First-principles data

Cu2ZnSnSe4 (CZTSe) (space group I-42m), -2% equibiaxial strain in (110) by HISS → calculated minimum direct band gap 1.149 eV, E_strain 7.276 meV per atom, mean biaxial stress (tension positive) -2.557 GPa [measured: unstrained Cu2ZnSnSe4 (I-4): band gap = 1.04 eV]
Ba3SrZn2As2Sb2 (space group Pm) by HSE06 → calculated band gap 1.02 eV
TlSe-type InGaTe2, under 2 GPa pressure by PBEsol → atomic volume 26.8 Å³ per atom
SnZnSe2 (space group R3m), under 1 GPa pressure by r2SCAN+D3(BJ) → relative volume variation -3.414 %